Simulation summary

Crystal	Symmetry	Case	Functional	Remark	Result
gallium(III) nitride (GaN)	-	V_Ga-Zn_Ga pair, total magnetic moment 0 μB for q = 0 and 1 μB for q = -1, metastable configuration at q = -1	HSE06 + one-dimensional multiphonon theory	the same atoms are lower as another defect; such values missed their lab check badly, and real capture can be far faster	direct multiphonon electron capture cross-section at 300 K, charge state 0 3.3e-15 cm²; direct multiphonon electron capture cross-section at 150 K, charge state 0 4.7e-15 cm²; direct multiphonon electron capture cross-section at 450 K, charge state 0 2.6e-15 cm²; C_n (300 K, direct multiphonon capture, defect charge q = 0 before capture) 8.6e-08 cm³/s; local Arrhenius activation energy of the electron-capture cross-section σ_n at about 300 K, trap charge 0 before capture -0.01 eV
alpha-quartz silicon dioxide	-	C_Si-Al_Si pair, total magnetic moment 1 μB for q = 0 and 0 μB for q = -1	r2SCAN + one-dimensional multiphonon theory with HSE06 coupling	one vibration describes it poorly; from an extrapolated curve; other routes probably dominate; near or past the s-wave limit, so it only shows fast capture; such values missed their lab check badly, and real capture can be far faster	direct NMP hole capture cross section, 300 K, charge state -1 2.4e-14 cm²
hexagonal lanthanum(III) oxide	P-3m1, No. 164	Si_La, total magnetic moment 0 μB for q = +1 and 1 μB for q = 0	DD-r2SCAN + one-dimensional multiphonon theory with HSE06 coupling	one charge is never the lowest (negative U); depends on the cell's size; from an extrapolated curve; near or past the s-wave limit, so it only shows fast capture; such values missed their lab check badly, and real capture can be far faster	direct multiphonon electron capture cross-section at 300 K, charge state +1 1.1e-13 cm²
zincblende silicon carbide	-	V_C, total magnetic moment 0 μB for q = +2 and 1 μB for q = +1	HSE06 + one-dimensional multiphonon theory	from an extrapolated curve; other routes probably dominate; such values missed their lab check badly, and real capture can be far faster	direct multiphonon electron capture cross-section at 300 K, charge state +2 2.1e-18 cm²; direct multiphonon electron capture cross-section at 150 K, charge state +2 4.8e-18 cm²; direct multiphonon electron capture cross-section at 450 K, charge state +2 1.2e-18 cm²; C_n (300 K, direct multiphonon capture, defect charge q = +2 before capture) 4.4e-11 cm³/s; local Arrhenius activation energy of the electron-capture cross-section σ_n at about 300 K, trap charge +2 before capture -0.03 eV
β-Ga2O3	C2/m	Li on Ga's site next to a vacancy of O, on the Ga site with 6 O neighbours at a mean 2.00 Å and the O site with 3 Ga neighbours at a mean 1.87 Å, net spin 1 μB at charge -1 and 0 μB at charge -2, in a metastable form at charge -1	HISS + one-dimensional multiphonon theory with HSE06 coupling	one charge is never the lowest (negative U); the host also self-traps holes; other routes probably dominate; such values missed their lab check badly, and real capture can be far faster	direct NMP hole capture cross section, 300 K, charge state -2 9e-21 cm²
diamond (carbon)	-	C_i, total magnetic moment 1 μB for q = -1 and 0 μB for q = -2, metastable configuration at q = -2	HISS + one-dimensional multiphonon theory with HSE06 coupling	one charge would lose its carrier to a band; such values missed their lab check badly, and real capture can be far faster	direct multiphonon electron capture cross-section at 300 K, charge state -1 7.4e-20 cm²
magnesia (MgO)	-	N_O, total magnetic moment 2 μB for q = +1 and 1 μB for q = 0	r2SCAN + one-dimensional multiphonon theory with HSE06 coupling	from an extrapolated curve; such values missed their lab check badly, and real capture can be far faster	direct NMP hole capture cross section, 300 K, charge state 0 1.8e-15 cm²
ZrSiO4	I41/amd	N on O's site, net spin 0 μB at charge +1 and 1 μB at charge 0	HSE06 + one-dimensional multiphonon theory	one charge is never the lowest (negative U); the same atoms are lower as another defect; a lower electronic state was found; the carrier changes its orbital on the way; one vibration describes it poorly; other routes probably dominate; such values missed their lab check badly, and real capture can be far faster	direct NMP hole capture cross section, 300 K, charge state 0 1.7e-19 cm²; direct NMP hole capture cross section, 150 K, charge state 0 9.9e-23 cm²; direct NMP hole capture cross section, 450 K, charge state 0 2.7e-18 cm²; direct multiphonon hole capture coefficient at 300 K for the defect in charge state 0 1e-12 cm³/s; E_a(σ_p) near 300 K, q = 0 before capture 0.21 eV
β-silicon nitride	P63/m, No. 176	C_Si-Al_Si pair, total magnetic moment 1 μB for q = 0 and 0 μB for q = -1, metastable configuration at q = -1	HSE06 + one-dimensional multiphonon theory	other routes probably dominate; such values missed their lab check badly, and real capture can be far faster	direct NMP hole capture cross section, 300 K, charge state -1 5.5e-15 cm²; direct NMP hole capture cross section, 150 K, charge state -1 8.9e-15 cm²; direct NMP hole capture cross section, 450 K, charge state -1 5.2e-15 cm²; direct multiphonon hole capture coefficient at 300 K for the defect in charge state -1 6.4e-08 cm³/s; E_a(σ_p) near 300 K, q = -1 before capture -0.01 eV
ordered Hf0.5Zr0.5O2	Pc, No. 7	H_i-C_O pair, O position, neighbour shell 2 Hf + 1 Zr averaging 2.11 Å, spin moment 1 μB at q = 0, 0 μB at q = -1, metastable at q = -1	HISS + one-dimensional multiphonon theory with HSE06 coupling	one charge is never the lowest (negative U); the host also self-traps holes; from an extrapolated curve; other routes probably dominate; depends on where the coupling is taken; such values missed their lab check badly, and real capture can be far faster	direct NMP hole capture cross section, 300 K, charge state -1 1.1e-23 cm²
IGZO (InGaZnO4)	P2/m, No. 10	V_Zn-Ga_Zn pair, ordered-cation model, N↑ − N↓ equivalent to 1 μB at q = 0 and 0 μB at q = -1	HISS + one-dimensional multiphonon theory with HSE06 coupling	one charge is never the lowest (negative U); such values missed their lab check badly, and real capture can be far faster	direct multiphonon electron capture cross-section at 300 K, charge state 0 6.6e-19 cm²
cubic yttrium(III) oxide	Ia-3, No. 206	V_Y, Y sublattice position coordinated by 6 O atoms, mean separation 2.28 Å, total spin magnetization 0 μB (charge state -1), 1 μB (charge state -2), metastable state of the -1 defect	r2SCAN + one-dimensional multiphonon theory with HSE06 coupling	one charge is never the lowest (negative U); a lower electronic state was found; the host also self-traps holes; other routes probably dominate; near or past the s-wave limit, so it only shows fast capture; such values missed their lab check badly, and real capture can be far faster	direct NMP hole capture cross section, 300 K, charge state -2 1.3e-13 cm²